compound & space group & case & theory & remark & result \\
\hline
CuGe2As3 & Imm2 & - & vdW-DF2 & - & electronic DOS in a window of about ±0.2 eV centered on the Fermi energy 0.188 states/eV per atom \\
LaOBr & P4/nmm & at 0.5 GPa & hybrid DFT (HSE06) & - & frequency of the lowest Γ-point optical mode (negative values denote imaginary frequencies) 87.12 cm⁻¹ \\
Ti3Sn & I4/mmm & - & DFT-PBEsol & - & atomic volume 17 Å³ per atom \\
Sn2PbSiO8 & Cmmm & - & PET-MAD-S 1.6+D3(BJ) (machine-learned potential) & - & frequency of the lowest Γ-point optical mode (negative values denote imaginary frequencies) 103.0 cm⁻¹; average lattice thermal conductivity at 300 K 14.81 W/mK; directionally averaged lattice thermal conductivity at 300 K without isotope scattering 15.05 W/mK \\
ordered Mg0.375Zn0.625S0.625Se0.375 & P3m1 & - & DFT-PBEsol & - & θ_D from elastic constants 305.1 K \\
TiCu4ZnAl2 & P4/mmm & - & MACE-MPA-0 (machine-learned potential) & - & atomic volume 14 Å³ per atom \\
LaSbO4 & Cmmm & - & PET-OMAD-S (machine-learned potential) & - & arithmetic mean of the Voigt and Reuss shear moduli 34.15 GPa; E_Hill 94.52 GPa; ν_VRH 0.384; aggregate compressional wave velocity V_P 5.515 km/s; polycrystalline shear wave velocity 2.396 km/s; θ_D from elastic constants 325.9 K \\
ordered Al2Sn0.5Si0.5S & I-4 & - & DFT (LDA) & without LO-TO splitting & highest-frequency Γ mode without LO–TO splitting 431 cm⁻¹ \\